hybrid DFT (HSE06) gives monoclinic MgPtF6 (C2/m) a calculated single-layer band gap of 4.70 eV. DFT (r2SCAN) predicts that the (110) face of monoclinic CuAlSeS (Cc) (outermost layer Se, subsurface Al, from the bulk band edges) has a conduction band minimum below the vacuum level of 3.69 eV.